Computed values

decomposition of surface-bound BH3 to surface-bound BH2 and H on Rh(111) with 23.8 coadsorbed B atoms per nm², lateral cell area: 1.01 nm² | r2SCAN+rVV10//rev-vdW-DF2 (remark: the same calculation in rev-vdW-DF2 missed its lab check on clean surfaces' barriers; the layer has a lower arrangement that the search missed; the surface itself rearranges; counts from the reactant's rearranged layer; the top may be too high, as its layer is in a higher form than the reactant's; the slab's lower magnetic state isn't used) | TS energy vs. gas-phase reactant -2.06 eV | ΔE_a,app (covered − clean), with gas-phase reference states 0.88 eV
the reaction Ir(acac)(CO)2* → Ir(acac)(CO)* + CO* on Si-terminated IrSi(011) (axes b < a < c) precovered with 6.4 Cl per nm², 1.57 nm² cell, acac: acetylacetonate | RPBE//rev-vdW-DF2 (remark: the surface itself rearranges; the layer rearranges into a higher form than its reference, and a lower one may exist) | TS energy vs. gas-phase reactant 2.11 eV | ΔE_a,app (covered − clean), with gas-phase reference states 2.69 eV
decomposition of surface-bound H2O to surface-bound OH and H on Mo(110) with 6.2 coadsorbed Br atoms per nm², lateral cell area: 1.12 nm² | r2SCAN+rVV10//rev-vdW-DF2 (remark: the same calculation in rev-vdW-DF2 missed its lab check on clean surfaces' barriers; any barrier to entering the layer is left out) | TS energy vs. gas-phase reactant -0.17 eV
reaction Ru(EtCp)2* → Ru(EtCp)* + (EtCp)* on Ru(10-15) precovered with 1.2 (EtCp) per nm², lateral cell area: 1.69 nm² | optB88-vdW//rev-vdW-DF2 (remark: the same calculation in rev-vdW-DF2 missed its lab check on clean surfaces' barriers) | TS energy vs. gas-phase reactant -2.28 eV | ΔE_a,app (covered − clean), with gas-phase reference states 0.58 eV
F loss from SiH3F* to give SiH3* and F* on the Si-terminated (10-11) facet of hexagonal-phase MoSi2 | RPBE//rev-vdW-DF2 | TS energy vs. gas-phase reactant 1.08 eV
decomposition of surface-bound N2 to 2 surface-bound nitrogen atoms on Ir(211) already carrying 11.0 F per nm², lateral cell area: 1.09 nm² | r2SCAN+rVV10//rev-vdW-DF2 (remark: the same calculation in rev-vdW-DF2 missed its lab check on clean surfaces' barriers; the barrier may be too high, as the path starts above the reactants' lowest state; the layer rearranges into a higher form than its reference, and a lower one may exist) | TS energy vs. gas-phase reactant 1.65 eV | ΔE_a,app (covered − clean), with gas-phase reference states 1.29 eV
AlF2I* → AlF2* + I* on Al/Ni-terminated NiAl(110) | rev-vdW-DF2 (remark: this method missed its lab check) | TS energy vs. gas-phase reactant -1.93 eV
Al(CH3)2Cl(a) → Al(CH3)2(a) + Cl(a) on the Ni(111) facet | RPBE//rev-vdW-DF2 (remark: the path may not begin at the reactant's pose; it probably has a faster way to split; the top lies below the separated reactants or products) | TS energy vs. gas-phase reactant -0.19 eV
the reaction SiCl3N(C(CH3)(NCH3))(CH3)* → SiCl2N(C(CH3)(NCH3))(CH3)* + Cl* on Ni/Si-terminated NiSi(111) | r2SCAN+rVV10//rev-vdW-DF2 (remark: the same calculation in rev-vdW-DF2 missed its lab check) | TS energy vs. gas-phase reactant -0.59 eV
the reaction Si3H8* → SiH3SiH2* + SiH3* on Si-terminated MnP-type RhSi(011) (axes b < a < c) | RPBE//rev-vdW-DF2 (remark: it probably has a faster way to split; only an estimate, as no saddle converged) | TS energy vs. gas-phase reactant 0.95 eV
reaction PtCl2(CO)2* → PtCl2(CO)* + CO* on Si-terminated PtSi(011) (axes b < a < c) | optB88-vdW//rev-vdW-DF2 (remark: the same calculation in rev-vdW-DF2 missed its lab check; it probably has a faster way to split; only an estimate, as no saddle converged) | TS energy vs. gas-phase reactant -1.72 eV
iodine transfer from adsorbed SiI3N(C(CH3)(NCH3))(CH3) to the Si-terminated (111) face of CoSi2 (forming SiI2N(C(CH3)(NCH3))(CH3)* + I*) | RPBE//rev-vdW-DF2 | TS energy vs. gas-phase reactant 1.26 eV
dissociation step *Al(C2H5)2I → *Al(C2H5)I + *C2H5 on the (111) facet of Al3Sc terminated by both Al and Sc | optB88-vdW//rev-vdW-DF2 (remark: the same calculation in rev-vdW-DF2 missed its lab check) | TS energy vs. gas-phase reactant -1.33 eV
the reaction Co(iPr-amd)2* → Co(CH3CH(CH2)NC(CH3)NCH(CH3)CH3)(iPr-amd)* + H* on Co/Si-terminated CoSi(100), iPr-amd: N,N'-diisopropylacetamidinate | optB88-vdW//rev-vdW-DF2 (remark: the same calculation in rev-vdW-DF2 missed its lab check; the barrier may be too low, as DFT didn't follow the whole path) | TS energy vs. gas-phase reactant -3.81 eV
dissociation step *Al(CH2CHCH2)(C2H5)2 → *Al(CH2CHCH2)(C2H5) + *C2H5 on the (110) facet of CoAl terminated by both Al and Co | r2SCAN+rVV10//rev-vdW-DF2 (remark: the same calculation in rev-vdW-DF2 missed its lab check; close to its periodic image, so may depend on the cell's size; the barrier may be far too high, as the path may not begin at the reactant's lowest pose; the path may not begin at the reactant's pose; the slab's lower magnetic state isn't used) | TS energy vs. gas-phase reactant -2.95 eV
Al(CH3CH(CH2)CH3)2Cl* dissociation to Al(CH3CH(CH2)CH3)Cl* + CH3CH(CH2)CH3* on the Al/Ir termination of IrAl(110) | r2SCAN+rVV10//rev-vdW-DF2 (remark: the same calculation in rev-vdW-DF2 missed its lab check) | TS energy vs. gas-phase reactant -2.03 eV